Relaxed structures from a DFT study of Ga on As's site next to Ga on As's site in GaAs (F-43m)

They can include metastable forms, forms that only their symmetry keeps from distorting, and reference structures, such as a clean host or a free molecule. Many lattices were held, and may come from another functional. Learned potentials proposed many of the starting structures, and made any amorphous part.

A supercell with the defect (106 As and 110 Ga atoms, net moment 2 μB), relaxed in HSE06:
216
Lattice="0 0 -17.0037 17.0042 0 0 0 -17.0043 0" pbc="T T T"
Ga 5.681 -11.339 -16.998
Ga 8.503 -8.514 -16.999
Ga 16.957 -5.608 -16.955
Ga 2.775 -2.788 -16.95
Ga 2.884 -8.462 -16.902
Ga 5.628 -5.717 -16.899
As 1.421 -15.586 -15.594
As 7.085 -15.601 -15.599
As 12.754 -15.589 -15.599
As 4.259 -12.757 -15.585
As 9.931 -12.766 -15.593
As 15.598 -12.736 -15.605
As 1.446 -9.932 -15.557
As 7.101 -9.936 -15.565
As 12.77 -9.918 -15.601
As 9.924 -7.091 -15.583
As 15.592 -7.096 -15.576
As 7.1 -4.283 -15.553
As 12.753 -4.253 -15.598
As 4.265 -1.423 -15.575
As 9.903 -1.427 -15.603
As 15.592 -1.424 -15.587
As 1.43 -4.267 -15.532
As 4.331 -7.167 -15.434
Ga 2.831 -16.999 -14.167
Ga 14.168 -17.002 -14.178
Ga 0.001 -14.162 -14.183
Ga 5.675 -14.18 -14.179
Ga 11.343 -14.177 -14.172
Ga 8.519 -11.353 -14.169
Ga 14.176 -11.337 -14.176
Ga 0.02 -8.517 -14.162
Ga 11.345 -8.51 -14.179
Ga 14.164 -5.665 -14.168
Ga 5.683 -2.854 -14.161
Ga 11.328 -2.835 -14.182
Ga 8.503 -0.006 -14.176
Ga 2.845 -11.355 -14.148
Ga 5.728 -8.563 -14.064
Ga 2.871 -5.707 -14.133
Ga 8.521 -5.68 -14.147
Ga 16.994 -2.824 -14.137
As 4.259 -15.59 -12.754
As 9.92 -15.592 -12.758
As 15.585 -15.58 -12.768
As 7.095 -12.768 -12.755
As 12.757 -12.754 -12.757
As 9.935 -9.928 -12.755
As 15.587 -9.922 -12.753
As 12.754 -7.095 -12.755
As 7.088 -1.417 -12.752
As 12.746 -1.414 -12.768
As 1.416 -12.766 -12.747
As 4.262 -9.963 -12.707
As 1.416 -7.096 -12.732
As 7.128 -7.096 -12.706
As 4.259 -4.251 -12.735
As 9.932 -4.251 -12.747
As 15.577 -4.256 -12.742
As 1.422 -1.407 -12.741
Ga 16.996 -16.989 -11.341
Ga 2.835 -14.175 -11.339
Ga 8.507 -14.177 -11.335
Ga 14.171 -14.169 -11.34
Ga 5.682 -11.369 -11.313
Ga 0 -11.342 -11.339
Ga 11.343 -11.341 -11.335
Ga 2.841 -8.517 -11.326
Ga 8.535 -8.516 -11.313
Ga 14.171 -8.508 -11.337
Ga 5.682 -5.675 -11.326
Ga 11.342 -5.669 -11.339
Ga 17.002 -5.674 -11.328
Ga 2.84 -2.832 -11.328
Ga 8.508 -2.834 -11.338
Ga 14.154 -2.826 -11.341
Ga 5.674 0 -11.336
Ga 11.335 0 -11.34
As 1.412 -15.574 -9.925
As 7.086 -15.587 -9.917
As 12.751 -15.585 -9.923
As 4.254 -12.774 -9.909
As 9.921 -12.755 -9.918
As 15.586 -12.753 -9.92
As 1.415 -9.929 -9.919
As 7.1 -9.936 -9.916
As 12.754 -9.92 -9.916
As 4.256 -7.09 -9.919
As 9.94 -7.088 -9.911
As 15.576 -7.086 -9.919
As 1.413 -4.246 -9.923
As 7.095 -4.248 -9.917
As 12.74 -4.245 -9.925
As 4.253 -1.406 -9.917
As 9.92 -1.416 -9.92
As 15.572 -1.404 -9.936
Ga 2.833 -16.981 -8.518
Ga 14.162 -16.996 -8.502
Ga 5.672 -14.174 -8.492
Ga 11.336 -14.17 -8.5
Ga 17 -14.163 -8.498
Ga 2.834 -11.349 -8.508
Ga 8.509 -11.344 -8.489
Ga 14.171 -11.337 -8.501
Ga 5.679 -8.513 -8.515
Ga 11.34 -8.506 -8.492
Ga 17 -8.507 -8.51
Ga 2.834 -5.668 -8.514
Ga 8.514 -5.669 -8.509
Ga 14.147 -5.667 -8.519
Ga 5.673 -2.83 -8.51
Ga 11.329 -2.83 -8.498
Ga 16.99 -2.82 -8.53
Ga 8.503 -0.001 -8.501
As 4.244 -15.576 -7.085
As 9.916 -15.584 -7.082
As 15.578 -15.576 -7.085
As 7.087 -12.756 -7.072
As 1.416 -12.747 -7.079
As 12.751 -12.748 -7.083
As 4.263 -9.935 -7.107
As 9.922 -9.921 -7.073
As 15.586 -9.917 -7.084
As 1.413 -7.084 -7.102
As 7.1 -7.097 -7.105
As 12.741 -7.078 -7.084
As 9.912 -4.25 -7.08
As 4.251 -4.248 -7.107
As 15.55 -4.227 -7.132
As 1.391 -1.379 -7.132
As 7.082 -1.417 -7.084
As 12.741 -1.406 -7.086
Ga 5.667 -16.992 -5.681
Ga 11.324 -17.001 -5.662
Ga 16.997 -16.991 -5.673
Ga 2.834 -14.159 -5.66
Ga 8.502 -14.174 -5.658
Ga 14.167 -14.158 -5.662
Ga 0.003 -11.321 -5.66
Ga 5.67 -11.334 -5.659
Ga 11.34 -11.336 -5.657
Ga 2.837 -8.521 -5.708
Ga 8.5 -8.504 -5.659
Ga 14.158 -8.501 -5.681
Ga 5.687 -5.671 -5.708
Ga 11.324 -5.668 -5.66
Ga 16.952 -5.658 -5.747
Ga 2.824 -2.782 -5.747
Ga 8.487 -2.836 -5.661
Ga 14.157 -2.826 -5.673
As 1.346 -4.181 -4.389
As 1.407 -15.576 -4.253
As 12.746 -15.579 -4.251
As 4.259 -7.095 -4.306
As 15.567 -7.055 -4.295
As 7.06 -4.265 -4.251
As 12.744 -4.243 -4.253
As 4.223 -1.398 -4.293
As 15.574 -1.404 -4.261
As 7.077 -15.593 -4.244
As 4.248 -12.742 -4.242
As 9.913 -12.749 -4.245
As 15.592 -12.738 -4.247
As 1.431 -9.891 -4.25
As 7.071 -9.904 -4.238
As 12.757 -9.908 -4.246
As 9.904 -7.081 -4.239
As 9.902 -1.419 -4.246
Ga 2.765 -5.596 -3.076
Ga 0.098 -8.324 -2.879
Ga 5.491 -2.935 -2.88
Ga 16.995 -2.825 -2.855
Ga 2.83 -16.996 -2.847
Ga 14.162 -16.996 -2.837
Ga 0.003 -14.156 -2.83
Ga 5.665 -14.166 -2.83
Ga 11.332 -14.166 -2.831
Ga 2.845 -11.306 -2.814
Ga 8.496 -11.33 -2.83
Ga 14.211 -11.29 -2.826
Ga 5.651 -8.486 -2.806
Ga 11.331 -8.499 -2.83
Ga 8.471 -5.678 -2.814
Ga 14.161 -5.664 -2.847
Ga 11.322 -2.837 -2.83
Ga 8.456 -0.041 -2.825
As 4.249 -15.59 -1.419
As 9.903 -15.605 -1.426
As 15.583 -15.578 -1.423
As 7.092 -12.76 -1.413
As 1.421 -12.739 -1.416
As 12.773 -12.735 -1.425
As 4.256 -9.906 -1.377
As 9.925 -9.926 -1.414
As 15.672 -9.832 -1.449
As 7.07 -7.088 -1.379
As 12.756 -7.082 -1.419
As 9.903 -4.256 -1.416
As 15.579 -4.238 -1.434
As 6.999 -1.502 -1.448
As 1.407 -1.412 -1.433
As 12.743 -1.411 -1.423
Ga 1.626 -6.995 -1.317
Ga 4.161 -4.459 -1.317
Ga 16.994 -16.994 -0.002
Ga 2.838 -14.163 -0.004
Ga 8.506 -14.18 -0.003
Ga 14.172 -14.159 -0.003
Ga 0.021 -11.299 -0.004
Ga 11.345 -11.34 -0.003
Ga 14.189 -8.501 -0.018
Ga 11.329 -5.672 -0.004
Ga 8.465 -2.855 -0.004
Ga 14.159 -2.823 -0.003
Ga 5.668 -0.018 -0.018
Ga 11.325 -0.001 -0.003

A supercell with the defect (106 As and 110 Ga atoms), relaxed in HSE06:
216
Lattice="0 0 -17.0037 17.0042 0 0 0 -17.0043 0" pbc="T T T"
Ga 5.695 -11.355 -16.994
Ga 8.521 -8.529 -16.993
Ga 16.947 -5.612 -16.984
Ga 8.464 -2.861 -17.001
Ga 2.78 -2.778 -16.983
Ga 2.896 -8.476 -16.938
Ga 5.644 -5.731 -16.939
As 1.42 -15.582 -15.591
As 7.084 -15.602 -15.596
As 12.749 -15.586 -15.602
As 4.26 -12.761 -15.582
As 9.932 -12.767 -15.59
As 15.598 -12.734 -15.604
As 1.458 -9.929 -15.566
As 7.106 -9.942 -15.566
As 12.772 -9.918 -15.598
As 9.928 -7.093 -15.58
As 15.593 -7.088 -15.576
As 1.437 -4.271 -15.575
As 7.096 -4.297 -15.562
As 12.749 -4.253 -15.597
As 4.256 -1.423 -15.576
As 9.902 -1.428 -15.601
As 15.577 -1.411 -15.601
As 4.337 -7.17 -15.465
Ga 2.83 -16.997 -14.166
Ga 14.161 -16.995 -14.175
Ga 0.002 -14.157 -14.18
Ga 5.674 -14.182 -14.174
Ga 11.342 -14.177 -14.169
Ga 2.844 -11.353 -14.151
Ga 8.522 -11.355 -14.164
Ga 14.179 -11.335 -14.174
Ga 0.026 -8.515 -14.173
Ga 11.349 -8.51 -14.176
Ga 2.875 -5.709 -14.165
Ga 14.161 -5.664 -14.167
Ga 5.681 -2.86 -14.173
Ga 11.325 -2.837 -14.181
Ga 16.983 -2.814 -14.168
Ga 8.5 -0.009 -14.174
Ga 5.725 -8.558 -14.08
Ga 8.521 -5.68 -14.148
As 9.919 -15.594 -12.757
As 15.586 -15.579 -12.768
As 7.096 -12.77 -12.751
As 12.758 -12.754 -12.757
As 9.936 -9.928 -12.751
As 15.593 -9.918 -12.756
As 12.756 -7.095 -12.75
As 15.591 -4.259 -12.756
As 1.421 -1.419 -12.755
As 7.084 -1.423 -12.756
As 12.745 -1.415 -12.768
As 4.258 -15.592 -12.749
As 1.418 -12.763 -12.744
As 4.266 -9.962 -12.712
As 1.427 -7.094 -12.747
As 7.127 -7.099 -12.712
As 4.257 -4.258 -12.749
As 9.931 -4.253 -12.746
Ga 16.996 -16.995 -11.347
Ga 2.835 -14.173 -11.334
Ga 8.507 -14.18 -11.333
Ga 14.171 -14.168 -11.338
Ga 5.681 -11.368 -11.313
Ga 0.003 -11.337 -11.338
Ga 11.345 -11.341 -11.333
Ga 2.846 -8.515 -11.333
Ga 8.532 -8.516 -11.312
Ga 14.178 -8.507 -11.336
Ga 0.009 -5.677 -11.338
Ga 5.679 -5.678 -11.334
Ga 11.341 -5.669 -11.335
Ga 2.841 -2.842 -11.338
Ga 8.503 -2.838 -11.339
Ga 14.161 -2.827 -11.349
Ga 5.672 -0.008 -11.336
Ga 11.334 -0.001 -11.338
As 1.413 -15.58 -9.928
As 7.084 -15.59 -9.917
As 12.752 -15.585 -9.922
As 4.255 -12.77 -9.902
As 9.921 -12.755 -9.917
As 15.587 -12.751 -9.92
As 1.419 -9.923 -9.919
As 7.098 -9.935 -9.913
As 12.756 -9.919 -9.916
As 4.256 -7.09 -9.919
As 9.937 -7.088 -9.908
As 15.586 -7.083 -9.922
As 1.416 -4.25 -9.923
As 7.088 -4.253 -9.919
As 12.747 -4.247 -9.928
As 4.249 -1.416 -9.921
As 9.918 -1.419 -9.921
As 15.576 -1.408 -9.937
Ga 2.832 -16.99 -8.519
Ga 14.164 -16.998 -8.503
Ga 5.672 -14.177 -8.491
Ga 11.337 -14.169 -8.5
Ga 17 -14.165 -8.501
Ga 2.833 -11.342 -8.504
Ga 8.509 -11.344 -8.488
Ga 14.174 -11.334 -8.5
Ga 0.003 -8.501 -8.508
Ga 5.677 -8.51 -8.509
Ga 11.342 -8.505 -8.492
Ga 2.836 -5.67 -8.511
Ga 8.508 -5.668 -8.505
Ga 14.156 -5.667 -8.518
Ga 5.668 -2.837 -8.509
Ga 11.331 -2.831 -8.501
Ga 16.994 -2.824 -8.528
Ga 8.501 -0.004 -8.499
As 4.244 -15.584 -7.087
As 9.917 -15.586 -7.083
As 15.577 -15.576 -7.086
As 7.087 -12.759 -7.072
As 1.417 -12.748 -7.081
As 12.753 -12.746 -7.084
As 4.263 -9.93 -7.096
As 9.925 -9.921 -7.074
As 15.59 -9.913 -7.085
As 1.417 -7.08 -7.092
As 7.094 -7.094 -7.094
As 12.749 -7.079 -7.087
As 9.914 -4.253 -7.082
As 4.248 -4.25 -7.098
As 15.555 -4.227 -7.125
As 1.392 -1.385 -7.126
As 7.076 -1.421 -7.084
As 12.741 -1.407 -7.087
Ga 5.663 -16.997 -5.677
Ga 11.324 -17.002 -5.662
Ga 16.996 -16.991 -5.673
Ga 2.834 -14.164 -5.664
Ga 8.501 -14.178 -5.657
Ga 14.168 -14.157 -5.663
Ga 0.004 -11.32 -5.661
Ga 5.671 -11.337 -5.657
Ga 11.342 -11.336 -5.656
Ga 2.837 -8.514 -5.689
Ga 8.503 -8.505 -5.658
Ga 14.163 -8.499 -5.679
Ga 5.677 -5.67 -5.688
Ga 11.33 -5.669 -5.663
Ga 16.959 -5.653 -5.732
Ga 2.82 -2.789 -5.734
Ga 8.486 -2.838 -5.662
Ga 14.158 -2.825 -5.673
As 1.352 -4.185 -4.361
As 1.406 -15.574 -4.255
As 12.745 -15.577 -4.253
As 4.254 -7.091 -4.27
As 15.568 -7.052 -4.288
As 12.744 -4.243 -4.253
As 4.217 -1.399 -4.285
As 15.571 -1.4 -4.261
As 7.076 -15.598 -4.244
As 9.914 -12.751 -4.246
As 4.25 -12.749 -4.244
As 15.593 -12.735 -4.249
As 1.434 -9.894 -4.242
As 7.077 -9.91 -4.239
As 12.761 -9.908 -4.246
As 9.914 -7.084 -4.243
As 7.061 -4.268 -4.242
As 9.899 -1.421 -4.247
Ga 2.76 -5.589 -3.018
Ga 0.088 -8.333 -2.874
Ga 5.5 -2.923 -2.874
Ga 2.82 -16.994 -2.841
Ga 14.159 -16.992 -2.837
Ga 0.003 -14.153 -2.831
Ga 5.666 -14.172 -2.829
Ga 11.333 -14.165 -2.832
Ga 2.852 -11.315 -2.813
Ga 8.5 -11.334 -2.827
Ga 14.211 -11.29 -2.826
Ga 5.664 -8.498 -2.798
Ga 11.337 -8.5 -2.828
Ga 8.481 -5.686 -2.814
Ga 14.161 -5.656 -2.84
Ga 11.318 -2.839 -2.833
Ga 16.988 -2.815 -2.847
Ga 8.456 -0.042 -2.823
As 4.248 -15.593 -1.417
As 9.903 -15.604 -1.427
As 15.574 -15.566 -1.425
As 7.1 -12.771 -1.414
As 1.423 -12.74 -1.415
As 12.773 -12.734 -1.426
As 4.277 -9.932 -1.378
As 9.936 -9.934 -1.414
As 15.671 -9.835 -1.443
As 7.098 -7.112 -1.38
As 12.759 -7.082 -1.417
As 9.904 -4.257 -1.414
As 15.564 -4.217 -1.429
As 7.002 -1.5 -1.44
As 1.389 -1.394 -1.425
As 12.728 -1.403 -1.428
Ga 1.597 -7.006 -1.289
Ga 4.173 -4.429 -1.287
Ga 16.985 -16.974 -0.004
Ga 2.841 -14.164 -0.003
Ga 8.509 -14.185 0.001
Ga 14.169 -14.154 -0.001
Ga 0.026 -11.299 0
Ga 11.351 -11.343 0.001
Ga 14.193 -8.498 -0.012
Ga 11.33 -5.675 -0.003
Ga 14.139 -2.813 -0.007
Ga 5.664 -0.022 -0.011
Ga 11.318 0 -0.002
